Crystal	Case	Method	Remark	Isotropic part of the ³⁵Cl hyperfine interaction [MHz]	Anisotropic ³⁵Cl hyperfine parameter b (A∥ = a + 2b) [MHz]
corundum (alumina)	defect pair of Cl on the O site and Zn on the Al site (ClO–ZnAl), charge +1, spin 1/2, about C1 symmetry, nucleus: Cl with 3 Al at 2.14 to 2.25 Å and 1 Zn at 2.41 Å, part of the defect, 2.7 Å from the atom with the most spin	PBEsol on HSE06 geometries	the isotropic part lacks core polarization; in a test radical the isotropic part was over 25% off the all-electron value	-0.32	2.41